{"compound": "Ru(acac)2(CO)2 adsorbed on Ru(0001) precovered with 5.7 NH per nm²", "system": "1.59 nm² cell, acac: acetylacetonate", "method": "optB88-vdW//rev-vdW-DF2", "remark": "the same calculation in rev-vdW-DF2 missed its lab check on clean surfaces", "change in adsorption energy relative to the clean surface (positive = weaker binding) [eV]": 0.46}